Calculated properties

DFT-r2SCAN predicts that Ba$_{2}$AuZn in P4/mmm has a ρλ figure of merit along the worst transport axis of 12.4 ×10⁻¹⁶ Ω m².